DFT results

At the HSE06 (partly with r²SCAN force constants) + T-matrix and Boltzmann transport level, Ca on Si's site in 4H-SiC (P63mc) (4H polytype, quasi-cubic (k) Si site, charge +1, 3 unpaired electrons, no free-carrier scattering, 1e20 defects/cm³, averaged over directions) (remark: the same calculation in r2SCAN missed its lab check on dopants that give free carriers; the defect's scattering is probably a little low; leaves out scattering by the defect's spin or reorientation; from a small supercell, whose images affect the defect strongly) shows a lattice thermal conductivity at 300 K (with only the defect's force-constant change) of 166 W/(m K). According to rev-vdW-DF2//r²SCAN+rVV10, SiCl2 adsorbate on non-crystalline Al2O3 with an areal density of 7.2 OH groups per nm² (molecular adsorbate, areal density 0.90 nm⁻²) (remark: not checked against measurements; one small patch, and a learned potential made the glass; the surface is metastable, as it has a lower form; at best metastable, as a reacted form is lower in r2SCAN+rVV10; a bond of the surface opens) has an adsorption energy (negative if bound) of -1.61 eV. According to optB88-vdW//r²SCAN+rVV10, the reaction SiH(NMe2)3 → SiH(NMe2)2* + NMe2* (SiH(NMe2)3 = tris(dimethylamino)silane) at a full inhibitor layer of butanethiol (bound by BuSH → C4H9* + S* + ½ H2; 2.7 per nm²) on clean (110) surface of tungsten (lateral cell area: 1.48 nm²) (remark: not checked against measurements; the inhibitors move aside, over an unknown barrier) has a reaction energy (from the separated reactants to the adsorbed products) of 0.32 eV. According to transition-state theory on rev-vdW-DF2//r²SCAN+rVV10, the reaction Ru(tmm)(CO)3 → C7H5O3Ru* + H* (by C-H scission; Ru(tmm)(CO)3 = tricarbonyl(trimethylenemethane)ruthenium) at a full inhibitor layer of acetic acid (bound by AcOH → C2H3O* + O* + ½ H2; 3.9 per nm²) on clean (110) surface of molybdenum (supercell area 1.54 nm², p_gas = 10 Pa) (remark: not checked against measurements; an unconfirmed saddle; assumes that the H is carried off; the inhibitors move aside, over an unknown barrier; with estimated vibrations) has a log10 of the net rate per site in s⁻¹, ignoring competing reactions (150 °C) of -3.2, a log10 of the net rate per site in s⁻¹, ignoring competing reactions (250 °C) of -3.2 and a log10 of the net rate per site in s⁻¹, ignoring competing reactions (350 °C) of -3.2. At the optB88-vdW//rev-vdW-DF2 level, the reaction 1/2 [ScCl3]2(g) + 9 Al(CH3)2Cl(g) → Al3Sc(s) + 6 Al(CH3)Cl2(g) + 12 CH3(g) (remark: this method missed its lab check, putting depositions too far uphill) shows an electronic reaction energy of 22.51 eV, a reaction free energy with each gas at 1 bar (200 °C) of 16.43 eV, a reaction free energy with each gas at 1 bar (300 °C) of 15.39 eV and a reaction free energy with each gas at 1 bar (400 °C) of 14.35 eV. According to DFT-PBEsol, diffusion of As-site Sb via As vacancies in CuAu-I ordered InGaAs2 (P-4m2) (an ordered alloy, path: the lowest for long-range travel, charge +1) (remark: a rival form or path lies close; not checked against measurements) has a lowest principal value of the saddle's elastic dipole less the ground state's orientation average (positive if it expands the crystal) of -7.3 eV, a middle principal value of the saddle's elastic dipole less the ground state's orientation average (positive if it expands the crystal) of 1.1 eV and a highest principal value of the saddle's elastic dipole less the ground state's orientation average (positive if it expands the crystal) of 4.0 eV. According to HSE06 on r²SCAN+rVV10 geometries, (Ca, Hf) co-doped layered hexagonal Al0.75Sc0.25N with 2.08% Ca and 2.08% Hf on the cation sites, layers held flat (unstressed, disorder represented by a single Al34Sc12HfCaN48 quasirandom cell) (remark: not checked against measurements) has an energy relative to the wurtzite phase of 109.7 meV per formula unit. At the transition-state theory on ωB97M-V//r²SCAN+rVV10 with a CCSD(T) cluster correction level, the reaction SiH4(g) + H* → SiH3* + H2(g) (exchange with a surface group; the two bonds swap partners) at a surface Ge atom next to Ge on hydrogen-terminated Si(001)-2×1 surface (2.36 nm² slab cell) (remark: not checked against measurements) shows a log10 of the rate of crossing the barrier in s⁻¹ (from the gas at 1 Torr, per free site, 400 °C) of -15.2, a log10 of the rate of crossing the barrier in s⁻¹ (from the gas at 1 Torr, per free site, 600 °C) of -10.8, a log10 of the rate of crossing the barrier in s⁻¹ (from the gas at 1 Torr, per free site, 800 °C) of -8.0, a log10 of the rate of crossing the barrier in s⁻¹ (from the gas at 1 Torr, per free site, 1000 °C) of -6.1 and a log10 of the rate constant of crossing the barrier in s⁻¹ (from the adsorbed state, 400 °C) of -8.1. According to DFT-r2SCAN, a Ga atom (bonded to 5 O; 3.37 Å from the defect) at an O vacancy holding two H (charge 0; as two H on metals; the missing O was bonded to 3 Ga; nearest metals Ga at 1.7 Å, Ga at 1.9 Å, Ga at 2.1 Å, Ga at 2.9 Å and Ga at 3.2 Å) in amorphous Ga2O3 (remark: not checked against measurements; a learned potential made the glass; with the core hole its sign may differ) has an initial-state Ga 1s binding-energy shift (relative to its element's mean in the defect-free film) of -0.11 eV and an initial-state Ga 1s binding-energy shift (relative to the same atom without the defect) of 0.07 eV. According to ωB97X-D3(BJ), gaseous Zr(OMe)4(CO)⁺ (doublet, cation of: carbonyltetramethoxozirconium) has a highest Hirshfeld spin population on one methoxo ligand of 0.96 and a Hirshfeld spin population on the carbonyl ligand of 0.00. According to transition-state theory on HSE06-D3(BJ)//r²SCAN+rVV10, the reaction N-H* + HfCl4 → N-HfCl3* + HCl at a full inhibitor layer of HCOOH (bound by HCOOH + NH2* → CHO2* + NH3; 4.3 per nm²), less one molecule per cell, on amorphous Si3N4 with 4.3 NH2 and 4.3 NH per nm² (1.16 nm² cell, gas at 10 Pa) (remark: not checked against measurements; its edge-sharing tetrahedra may be unusually reactive; one patch of a glass that a learned potential made; the slab has a lower form; with estimated vibrations) has a log10 of the net rate per site in s⁻¹, ignoring competing reactions (150 °C) of -5.3, a log10 of the net rate per site in s⁻¹, ignoring competing reactions (250 °C) of -1.5 and a log10 of the net rate per site in s⁻¹, ignoring competing reactions (350 °C) of -0.1. According to RPBE//rev-vdW-DF2, SiHCH3 adspecies on the Si termination of Mo5Si3(110) (remark: the same calculation in rev-vdW-DF2 missed its lab check; some starts fell apart, so it may be short-lived) has a formation energy (against CH4(g), SiH4(g) and H2(g)) of -0.04 eV. According to r²SCAN+rVV10, one H2 molecule in amorphous SiOₓ with x = 1.5 (modelled as Si44O66) (at one cell's bottleneck, in a ring of 8 Si and 7 O atoms, centred 1.86 Å from the nearest atom of the undisturbed glass, closest contact H to O 2.23 Å, at the transition state) (remark: the glass is a bond-switching model) has a harmonic wavenumber of the guest with the glass held still (highest mode) of 4460 cm-1, a harmonic wavenumber of the guest with the glass held still (2nd highest mode) of 830 cm-1, a harmonic wavenumber of the guest with the glass held still (3rd highest mode) of 510 cm-1, a harmonic wavenumber of the guest with the glass held still (4th highest mode) of 380 cm-1 and a harmonic wavenumber of the guest with the glass held still (5th highest mode) of 270 cm-1. According to DFT-r2SCAN, an O atom (bonded to 1 In and 3 Zn; 3.39 Å from the defect) at an O vacancy (charge 0; the missing O was bonded to 4 In; nearest metals In at 1.9 Å, In at 2.1 Å, In at 2.2 Å, In at 2.4 Å and Zn at 3.5 Å) in non-crystalline In-Zn oxide of metal composition In:Zn = 1:1 (remark: not checked against measurements; a learned potential made the glass; it may ionize in a larger cell; with the core hole its sign may differ) has an initial-state O 1s binding-energy shift (relative to its element's mean in the defect-free film) of 0.04 eV and an initial-state O 1s binding-energy shift (relative to the same atom without the defect) of -0.04 eV. According to B3LYP-D4/C-PCM with no outer waters, [Zr(O2)(OH)2(H2O)2](aq) (roughly trigonal prismatic, singlet, ligand bound by 2 O; ligand, in any protonation state: peroxide) has a highest harmonic wavenumber of 3826 cm-1. According to DD-PBE0, H interstitial in amorphous In-Ga-Zn-O (In:Ga:Zn = 1:1:2) (sample-averaged, EF = CBM, ½H2 reference) (remark: a learned potential made the glass; the activation energy is too high, to judge by measurements) has a lowest formation energy plus long-range migration barrier (charge +1) of 0.70 eV. According to rev-vdW-DF2, the cyclo-C(CH2CH3)CH(O)CHCHCHCH adsorption structure on Ru(10-15) has a net Bader charge on the adsorbate of -0.86 e, a work function change on adsorption (one adsorbate per 1.35 nm²) of -0.73 eV and a highest harmonic wavenumber of the adsorbate of 3091 cm-1. According to RPBE + Boltzmann transport, Al6Re (Cmcm) (remark: the same calculation in r2SCAN missed its lab check) has a phonon-limited resistivity at 673 K (along a) of 221 μΩ cm, a phonon-limited resistivity at 673 K (along b) of 100 μΩ cm, a phonon-limited resistivity at 673 K (along c) of 110 μΩ cm and a phonon-limited resistivity at 673 K (averaged over directions) of 127 μΩ cm. According to r²SCAN+rVV10, an Cu adatom at a close-packed step on Cu(100) with Co at alternate step-edge sites (remark: the added element's arrangement is assumed) has an energy at the step's foot relative to the terrace of -0.513 eV. At the G0W0@r²SCAN + r²SCAN relaxation energies level, interstitial Pt in zinc-blende GaAs (F-43m) (remark: a lower state may be missing; spin-orbit coupling matters here, and is left out; less sure for a partly filled d or f shell; not converged with the cell's size; not checked against measurements) shows a transition level above valence band (+1/0) of 0.13 eV. At the transition-state theory on optB88-vdW//r²SCAN+rVV10 level, the reaction O-H* + MoO2Cl2 → O-MoO2Cl* + HCl at a full inhibitor layer of (dimethylamino)trimethylsilane (bound by SiMe3(NMe2) + H* → SiC3H9* + C2H7N; 2.8 per nm²), less one molecule per cell, on amorphous SiO2 with 4.1 OH per nm² (1.45 nm² cell, gas at 10 Pa) (remark: not checked against measurements; one patch of a glass that a learned potential made; the slab has a lower form; with estimated vibrations) shows a Arrhenius activation energy of the reaction from the adsorbed state (400 °C) of 0.75 eV, a log10 of the rate constant of the reaction from the adsorbed state in s⁻¹ (400 °C) of 7.6, a log10 of the reverse rate constant in s⁻¹ (400 °C) of 9.4, a Arrhenius activation energy of desorption of the gaseous product (400 °C) of 0.33 eV, a log10 of the rate constant of desorption of the gaseous product in s⁻¹ (400 °C) of 12.5 and a log10 of the reaction probability per collision (400 °C) of -5.6. According to DFT-r2SCAN, an interstitial Cl atom in fluorite CaF2 has a distance from the Cl atom to its nearest neighbour, F (charge +1) of 1.78 Å and a distance from the Cl atom to its nearest neighbour, Ca (charge -1) of 2.55 Å. At the DFT-r2SCAN level, the C11b MoSi2 (112)[1-10] symmetric tilt GB with Zn on Si sites (solute coverage 1.22 atoms/nm²) (remark: not checked against measurements) shows a segregation energy from the same sort of site in bulk MoSi2 (negative if bound) (most stable site) of -0.26 eV. According to ωB97M-V//ωB97X-D3(BJ), gaseous LuBr3 (name: lutetium tribromide) (remark: not checked against measurements) has a vertical ionization energy of 10.70 eV, an adiabatic ionization energy of 10.03 eV, a vertical electron affinity of 1.44 eV, an adiabatic electron affinity of 1.56 eV and an anion vertical detachment energy of 1.73 eV.